We ran LAK ΔSCF on r2SCAN geometries on an Al atom (bonded to 3 O at 1.84 to 1.87 Å; 1.6 Å from the defect's centre; 3.6 Å into the amorphous Al2O3 from the electrode's outer plane) at an O vacancy (2.2 Å into the amorphous Al2O3 from the electrode's outer plane) in a stack of Al₂O₃ (amorphous) contacted on both sides by TiN(001) (remark: atoms' shifts narrowly missed their lab check; one small model of the interface; the stack has a lower, rebuilt form; the oxide's binding energies are probably too high) and found that its core-level Al 2p binding energy (from the Fermi level, calibrated to one measured line) is 75.49 eV. We ran r2SCAN ΔSCF on an Al atom (bonded to 3 O at 1.75 to 1.79 Å and 1 N at 1.76 Å; 2.4 Å into the amorphous Al2O3 from the electrode's outer plane) in a stack of amorphous Al2O3 between TaN(001) electrodes (remark: atoms' shifts narrowly missed their lab check; one small model of the interface; the stack has a lower, rebuilt form; the oxide's binding energies are probably too high) and found that its core-level Al 2p binding energy (from the Fermi level, calibrated to one measured line) is 74.95 eV. We ran r2SCAN ΔSCF on an Al atom (bonded to 1 N at 1.84 Å and 7 Ti at 2.79 to 3.17 Å; bonded to the added N; in the electrode's outer plane) at N on O's site (1.6 Å into the amorphous HfO2 from the electrode's outer plane) in a stack of amorphous HfO2 between Ti3AlC(001) electrodes (remark: atoms' shifts narrowly missed their lab check; one small model of the interface; the stack's own moments are left out) and found that its core-level Al 2p binding energy (from the Fermi level, calibrated to one measured line) is 72.45 eV. We ran r2SCAN ΔSCF on HSE06 geometries on an added Al atom (bonded to 4 O at 1.77 to 1.83 Å; 1.7 Å into the orthorhombic Hf0.5Zr0.5O2 from the interface) at an O vacancy with 2 Al in place of Hf and Zr beside it (charge 0; 1.1 Å into the orthorhombic Hf0.5Zr0.5O2 from the interface) in a stack of amorphous SiO₂ with an orthorhombic Hf₀.₅Zr₀.₅O₂(100) overlayer (remark: atoms' shifts narrowly missed their lab check; one small model of the interface; the alloy is an ordered stand-in) and found that its core-level Al 2p binding energy (from the valence band maximum of orthorhombic Hf0.5Zr0.5O2, calibrated to one measured line) is 72.47 eV.